| formula | case | functional | remark | result |
|---|---|---|---|---|
| GaP | pair made of a gallium vacancy defect and hydrogen in an interstitial position, charge -1, spin 1/2, about Cs symmetry, nucleus: P with 3 Ga at 2.35 to 2.36 Å, with the most spin | hybrid DFT (HSE06) | the isotropic part lacks core polarization | isotropic ³¹P hyperfine coupling a 393 MHz; axial ³¹P hyperfine coupling b (A∥ = a + 2b) 208 MHz |
| bare Mo(110) substrate | ordered monolayer of the phosphonic acid C11H26NO3P (R-PO(OH)2 → RPO3H* + ½ H2, R = 11-aminoundecyl), surface density 4.09 molecules per nm², 2 in each cell | rev-vdW-DF2 | - | number of gauche bonds in the tails 0 per cell; mean number of bonds to the surface 3.5 per molecule; mean bond length from the molecule's O to the surface's Mo 2.33 Å |